Calculations on CaCu5-type Cu$_{5}$Sr with PET-OMAD-S (machine-learned potential) yield a lowest optical phonon at the zone centre (negative if imaginary) of 74.79 cm⁻¹.
With RPBE, we obtain for Cr$_{3}$B$_{4}$ [Immm] a density of states within about 0.2 eV of the Fermi level of 0.666 states/eV per atom.
Calculations on CuMgO2 [P-6m2] with r²SCAN (remark: doubtful: the k-mesh, or the interpolation on it, may be too coarse) yield a mean distance to the nearest neighbour of 2.024 Å, a shortest distance from Cu to its first shell of neighbours of 2.024 Å and a longest distance from Cu to its first shell of neighbours of 2.035 Å.
Calculations on Ga3AlSb2As2 [Pmm2] (+1% biaxial strain in the (100) plane) with r²SCAN yield an energy relative to the unstrained cell of 2.051 meV/atom and a mean in-plane stress, positive in tension of 1.322 GPa.
With PBEsol, we obtain for Sn$_{3}$Na [Pm$\bar{3}$m] (uniaxial strain ε = +1.2% along [001]) a density of 6.128 g/cm³, a mean distance to the nearest neighbour of 3.294 Å, a shortest distance from Na to its first shell of neighbours of 3.294 Å, a longest distance from Na to its first shell of neighbours of 3.321 Å and a mean transverse strain of -0.414 %.
With MACE-MPA-0 (machine-learned potential), we obtain for Hf$_{3}$SrBa$_{2}$O$_{9}$ [P4/mmm] a volume of 14.6 Å³ per atom.
With PBE, we obtain for TiZrPb$_{2}$O$_{6}$ [Pmm2] (relaxed from Pm) a calculated band gap of 2.30 eV.
With PET-OMat-S (machine-learned potential), we obtain for VNbTaZrC$_{4}$ [R3m] a shear modulus (Hill average) of 170.4 GPa, a Young's modulus (Hill average) of 420.8 GPa, an elastic constant C11 of 481.6 GPa, an elastic constant C12 of 148.7 GPa, an elastic constant C13 of 166.5 GPa and an elastic constant C33 of 449.0 GPa.
Calculations on Pb$_{2}$Si$_{4}$C$_{5}$Ge [P3m1] with PBEsol (remark: doubtful: it includes the strain energy of another functional's geometry) yield an energy of formation of 0.36 eV per atom.
Calculations on CuAu-ordered GaInP$_{2}$ (uniaxial strain ε = +1.5% along [110]) with PBEsol yield an energy relative to the unstrained cell of 1.123 meV/atom and a uniaxial stress, positive in tension of 1.121 GPa.
Calculations on Ta$_{2}$LuLaO$_{8}$ [C2] (under biaxial strain of -2.4% in the (100) plane) with MACE-MPA-0 (machine-learned potential) yield an energy relative to the unstrained cell of 12.57 meV/atom and a mean in-plane stress, positive in tension of -6.827 GPa.
Calculations on AlGa$_{2}$InO$_{6}$ [Cm] with PBEsol yield a calculated smallest direct gap of 2.274 eV.